According to r²SCAN + Boltzmann transport with a constant mean free path, MoNiP (P-62m) (r2SCAN structure) (remark: this method missed its lab check) has an ordinary weak-field Hall coefficient at 295 K (negative if electron-like) (field along a) of -5.68 ×10⁻¹⁰ m³/C, an ordinary weak-field Hall coefficient at 295 K (negative if electron-like) (field along c) of -6.01 ×10⁻¹⁰ m³/C and an ordinary weak-field Hall coefficient at 295 K (negative if electron-like) (averaged over directions) of -5.79 ×10⁻¹⁰ m³/C. At the LAK + Boltzmann transport with a constant relaxation time level, YNiAl (P-62m) (r2SCAN structure) (remark: the same calculation in r2SCAN missed its lab check on Hall coefficients for a constant mean free path; a component's sign depends on the scattering that is assumed; so anisotropic that a polycrystal's value can lie far from the mean) shows an ordinary weak-field Hall coefficient at 295 K (negative if electron-like) (field along a) of 1.95 ×10⁻¹⁰ m³/C, an ordinary weak-field Hall coefficient at 295 K (negative if electron-like) (field along c) of 0.117 ×10⁻¹⁰ m³/C and an ordinary weak-field Hall coefficient at 295 K (negative if electron-like) (averaged over directions) of 1.34 ×10⁻¹⁰ m³/C. At the LAK + Boltzmann transport with a constant relaxation time level, Ba3Sn5 (Cmcm) (r2SCAN structure, axes b < a < c) (remark: the same calculation in r2SCAN missed its lab check on Hall coefficients for a constant mean free path) shows an ordinary weak-field Hall coefficient at 295 K (negative if electron-like) (field along a) of 10.2 ×10⁻¹⁰ m³/C, an ordinary weak-field Hall coefficient at 295 K (negative if electron-like) (field along b) of 12.8 ×10⁻¹⁰ m³/C, an ordinary weak-field Hall coefficient at 295 K (negative if electron-like) (field along c) of -3.15 ×10⁻¹⁰ m³/C and an ordinary weak-field Hall coefficient at 295 K (negative if electron-like) (averaged over directions) of 6.63 ×10⁻¹⁰ m³/C. At the r²SCAN + SOC + Boltzmann transport with a constant mean free path level, cubic LiMgPdSn (F-43m, cubic) (r2SCAN-optimized geometry) (remark: the same calculation in r2SCAN missed its lab check) shows an ordinary weak-field Hall coefficient at 295 K (negative if electron-like) of 2.60 ×10⁻¹⁰ m³/C. According to LAK + Boltzmann transport with a constant mean free path, hexagonal Nb$_3$AsTe$_3$ (P6$_3$/m, hexagonal) (r2SCAN-optimized geometry) (remark: the same calculation in r2SCAN missed its lab check; so anisotropic that a polycrystal's value can lie far from the mean) has an ordinary weak-field Hall coefficient at 295 K (negative if electron-like) (field along a) of -8.86 ×10⁻¹⁰ m³/C, an ordinary weak-field Hall coefficient at 295 K (negative if electron-like) (field along c) of -28.3 ×10⁻¹⁰ m³/C and an ordinary weak-field Hall coefficient at 295 K (negative if electron-like) (averaged over directions) of -15.3 ×10⁻¹⁰ m³/C. At the HSE06 + Boltzmann transport with a constant mean free path level, hexagonal SrHgSn (P6$_3$mc, hexagonal) (r2SCAN-optimized geometry) (remark: the same calculation in r2SCAN missed its lab check; its Fermi surface is small, so slight doping could change this greatly) shows an ordinary weak-field Hall coefficient at 295 K (negative if electron-like) (field along a) of -38.3 ×10⁻¹⁰ m³/C, an ordinary weak-field Hall coefficient at 295 K (negative if electron-like) (field along c) of -173 ×10⁻¹⁰ m³/C and an ordinary weak-field Hall coefficient at 295 K (negative if electron-like) (averaged over directions) of -83.3 ×10⁻¹⁰ m³/C. At the PBEsol + Boltzmann transport with a constant relaxation time level, Pt3Ga (I4/mcm) (r2SCAN structure) (remark: the same calculation in r2SCAN missed its lab check on Hall coefficients for a constant mean free path; the lattice has imaginary phonons at 295 K in one or more functionals; the mean Hall coefficient's sign depends on the scattering that is assumed) shows an ordinary weak-field Hall coefficient at 295 K (negative if electron-like) (field along a) of -0.188 ×10⁻¹⁰ m³/C, an ordinary weak-field Hall coefficient at 295 K (negative if electron-like) (field along c) of 1.17 ×10⁻¹⁰ m³/C and an ordinary weak-field Hall coefficient at 295 K (negative if electron-like) (averaged over directions) of 0.263 ×10⁻¹⁰ m³/C. According to r²SCAN + Boltzmann transport with a constant relaxation time, YRhSi (Pnma) (r2SCAN structure, axes b < a < c) (remark: this method missed its lab check on Hall coefficients for a constant mean free path) has an ordinary weak-field Hall coefficient at 295 K (negative if electron-like) (field along a) of 1.51 ×10⁻¹⁰ m³/C, an ordinary weak-field Hall coefficient at 295 K (negative if electron-like) (field along b) of 1.98 ×10⁻¹⁰ m³/C, an ordinary weak-field Hall coefficient at 295 K (negative if electron-like) (field along c) of -3.27 ×10⁻¹⁰ m³/C and an ordinary weak-field Hall coefficient at 295 K (negative if electron-like) (averaged over directions) of 0.072 ×10⁻¹⁰ m³/C. According to LAK + Boltzmann transport with a constant relaxation time, rhombohedral Rb$_4$Au$_7$Sn$_2$ (R-3m, rhombohedral) (r2SCAN-optimized geometry) (remark: the same calculation in r2SCAN missed its lab check on Hall coefficients for a constant mean free path) has an ordinary weak-field Hall coefficient at 295 K (negative if electron-like) (field along a) of -4.97 ×10⁻¹⁰ m³/C, an ordinary weak-field Hall coefficient at 295 K (negative if electron-like) (field along c) of -26.6 ×10⁻¹⁰ m³/C and an ordinary weak-field Hall coefficient at 295 K (negative if electron-like) (averaged over directions) of -12.2 ×10⁻¹⁰ m³/C. According to r²SCAN + SOC + Boltzmann transport with a constant mean free path, orthorhombic Hf$_3$Cu$_4$Si$_4$ (Immm, orthorhombic) (r2SCAN-optimized geometry with lattice parameters a < b < c) (remark: the same calculation in r2SCAN missed its lab check) has an ordinary weak-field Hall coefficient at 295 K (negative if electron-like) (field along a) of -1.29 ×10⁻¹⁰ m³/C, an ordinary weak-field Hall coefficient at 295 K (negative if electron-like) (field along b) of 3.00 ×10⁻¹⁰ m³/C, an ordinary weak-field Hall coefficient at 295 K (negative if electron-like) (field along c) of 6.05 ×10⁻¹⁰ m³/C and an ordinary weak-field Hall coefficient at 295 K (negative if electron-like) (averaged over directions) of 2.59 ×10⁻¹⁰ m³/C. According to r²SCAN + Boltzmann transport with a constant relaxation time, Ni2NbSn (Fm-3m) (r2SCAN structure) (remark: this method missed its lab check on Hall coefficients for a constant mean free path; the lattice has imaginary phonons at 295 K in one or more functionals) has an ordinary weak-field Hall coefficient at 295 K (negative if electron-like) of -2.86 ×10⁻¹⁰ m³/C. At the r²SCAN + Boltzmann transport with electron-phonon scattering level, Nb$_2$CP MAX phase (remark: this method missed its lab check on Hall coefficients for a constant mean free path) shows an ordinary weak-field Hall coefficient at 295 K (negative if electron-like) (field along a) of -2.69 ×10⁻¹⁰ m³/C, an ordinary weak-field Hall coefficient at 295 K (negative if electron-like) (field along c) of -1.09 ×10⁻¹⁰ m³/C, an ordinary weak-field Hall coefficient at 295 K (negative if electron-like) (averaged over directions) of -2.16 ×10⁻¹⁰ m³/C and a phonon-limited Hall mobility at 295 K (from the means over directions) of 12 cm²/(V s).